{"compound": "PbZn4Se5", "space_group": "I4/mmm, #139", "method": "GGA-PBEsol", "density of electronic states g(E) within roughly 0.2 eV on either side of the Fermi level [states/eV per atom]": 0.199}
{"compound": "Cu3GeO4", "space_group": "Cm, #8", "method": "LDA+U", "density of electronic states g(E) within roughly 0.2 eV on either side of the Fermi level [states/eV per atom]": 0.453}
{"compound": "VSn2", "space_group": "P6_422, #181", "method": "GGA-PBEsol", "density of electronic states g(E) within roughly 0.2 eV on either side of the Fermi level [states/eV per atom]": 0.735, "degree of spin polarisation around EF [%]": 27.09, "largest single-site spin moment (m_max) [μ_B]": 0.435}
{"compound": "Hf3Se4Te2", "space_group": "P-3m1, #164", "system": "at the lattice parameters of Pt3Se4Te2", "method": "GGA-PBE", "remark": "doubtful", "density of electronic states g(E) within roughly 0.2 eV on either side of the Fermi level [states/eV per atom]": 0.186}